First-principles data

An I atom (bonded to Hf) of intact adsorbed HfI4 on hydroxylated anatase TiO2(001), with 4.7 terminal OH per nm² (coverage 0.78 per nm²) was studied in r2SCAN+rVV10 (remark: the real surface's full reconstruction is left out), where its length of the I–Hf bond equals 2.75 Å and its Δz above the uppermost heavy atom of the adsorbate-free surface equals 3.7 Å.